Calculated properties

| Compound | System | Theory | Remark | Result |
|---|---|---|---|---|
| a free-standing (001) film of 4 cation layers cut from monoclinic (P21/c) ZrO2 | with 2 × (O replaced by 2 F) on each face per 27 Å² cell | one-shot HSE06 on r²SCAN+rVV10 orbitals and geometries | this method missed its lab check; the k-mesh can miss a band edge | depth of the bulk valence band maximum below the average of the two surface vacuum levels 10.08 eV |
| freestanding (111)-oriented monoclinic HfO2 (P21/c) thin film with a thickness of 3 cation layers | in-plane lattice relaxed, with areas as cut, bare | one-shot HSE06 on r²SCAN+rVV10 orbitals and geometries | not checked against measurements; the k-mesh can miss a band edge | energy from the valence band maximum to the vacuum level (average of both surfaces) 8.02 eV; Eea averaged over the two sides 2.10 eV; calculated energy band gap (counting any surface states) 5.92 eV |
| freestanding (-111)-oriented monoclinic Hf0.5Zr0.5O2 (P21/c) thin film with a thickness of 6 cation layers | Hf and Zr in alternate planes, bare, doped with 2 N for O and 1 O vacancy per 44 Å² cell, dopants in the outermost cation layer | r²SCAN+rVV10 | not checked against measurements; the k-mesh can miss a band edge | ionisation energy at the face closer to the dopants 5.87 eV; E_vac − E_VBM at the far surface 6.80 eV; electron affinity Eea of the film face nearer the dopant atoms 2.04 eV; electron affinity of the far surface 2.97 eV; calculated energy band gap (counting any surface states) 3.83 eV |